Calculated properties

Q: What does r2SCAN+rVV10 give for a vacuum-separated Hf0.5Zr0.5O2 (-111) slab containing 5 cation layers and constructed from the monoclinic structure (space group P21/c) (Hf and Zr ordered in alternating planes, 2 × (O → NH) per face per 44 Å² surface cell) (remark: not checked against measurements)?
A: The surface stress component parallel to the 6.73 Å lattice vector (positive = tensile) is 2.98 N/m, the in-plane surface stress normal to the 6.73 Å lattice vector (positive = tensile) is 2.65 N/m and the shear surface stress along the 6.73 Å cell edge (absolute value) is 0.03 N/m.